Compound & Symmetry & Method & Remark & Energy of mixing from Ga8P3As4Sb and Al8P3As4Sb in the Pm structure [meV/atom] \\
\hline
Al$_{4}$Ga$_{4}$P$_{3}$As$_{4}$Sb & Pm, no. 6 & B3PW91 & doubtful: it includes the strain energy of another functional's geometry & 2.082 \\